Within PBEsol, TiAuF6 (space group Fm-3m) is found to have a V/N of 17.3 Å3/atom.